Computed values

LuRu (space group #221)
functional: r²SCAN
density: 12.61 g/cm³
cohesive energy: 5.76 eV/atom
states at Fermi level: 0.79 per eV per atom

LaO6TaTi (space group #163)
functional: PBE
net magnetic moment: 0.0 μB/atom

CdCu2HfTe4 (space group #28)
functional: HSEsol
theoretical band gap: 2.3 eV

Rb3Co2O5 (space group Pm)
functional: r2SCAN+U
density: 4.08 g/cm³
energy above competing phases: 15 meV/atom

F6MgSn (space group #148)
functional: r2SCAN+rVV10
volume: 13 Å³/atom

MgMnS2 (space group Pnnm)
functional: r²SCAN
volume: 18 Å³/atom

CrSbSe3 (space group #62)
functional: r2SCAN+rVV10
volume: 23 Å³/atom

K3NaO12Tc2W2 (space group #122)
functional: r2SCAN+rVV10
formation energy: -2.2 eV/atom

Cl4STl6 (space group #128)
functional: r2SCAN+rVV10
density: 7.35 g/cm³
energy above competing phases: -4 meV/atom
cohesive energy: 3.04 eV/atom

AlBr10K3Zr (space group #160)
functional: HSE06
theoretical least direct gap: 4.17 eV

Br2Cl2Nb (space group #8)
functional: HSE06
theoretical band gap: 1.9 eV

Li6Sb3Y (space group #71)
functional: r²SCAN
net magnetic moment: 0.0 μB/atom

berdesinskiite (O5TiV2)
functional: r²SCAN
volume: 10 Å³/atom

FNTi (space group #59)
functional: r2SCAN+rVV10
exfoliation energy: 24.4 meV/Å²

MnMoN2 (space group #194)
functional: r²SCAN
density: 7.44 g/cm³
energy above competing phases: -54 meV/atom
cohesive energy: 5.25 eV/atom

CsFeF4 (space group P4/mmm)
functional: HSE06
largest atomic moment: 4.06 μB
magnetisation: 0.00 T
lead of parallel spins over the best other order: -94 meV per magnetic atom